Simulation summary

[DFT-r2SCAN] ZnSe (zinc monoselenide) in P6_3mc: hole mass (harmonic mean over directions) = 0.302 m_e; vs expt.: ZnSe (F-43m): hole mass 0.6 m_e (density-of-states)
[DFT-PBE] Zr2HfSiO8 in I-4m2: hole mass (harmonic mean over directions) = 7.135 m_e